DFT results

PBE0-D3(BJ)//ωB97X-D3(BJ) predicts that gaseous NbMe⁻ (quartet, anion of: methylniobium) (remark: a ground state's spin is unsure) has a ΔE(quartet → sextet) excluding zero-point energy of -0.08 eV.
r2SCAN+rVV10 gives H-terminated Si(110) (one H per top Si atom) with 1.6 HF per nm² adsorbed (cell area 1.25 nm²) (remark: a rebuilt layer, which a real surface needn't reach; from a provisional projection) a mean ICOHP per H-Si bond, added H with 1 Si neighbors of -6.18 eV and a mean hydrogen–silicon bond order (ICOBI) for added hydrogen bound to 1 Si of 0.93.